{"compound": "Sr3Ag4Sn2", "space_group": "C2/m", "method": "r²SCAN", "electronic density of states N(E_F) with SO coupling [per eV per atom]": 0.58}
{"compound": "HfTiRh", "space_group": "P4/nmm", "method": "r²SCAN", "electronic density of states N(E_F) with SO coupling [per eV per atom]": 0.54, "atomization energy per atom with SOC [eV per atom]": 5.94}
{"compound": "ZrTa2W", "space_group": "P4/mmm", "method": "r²SCAN", "electronic density of states N(E_F) with SO coupling [per eV per atom]": 1.22, "atomization energy per atom with SOC [eV per atom]": 6.99}
{"compound": "Ag4Sn2Sr", "space_group": "P4_2/mnm", "method": "r²SCAN", "electronic density of states N(E_F) with SO coupling [per eV per atom]": 0.49}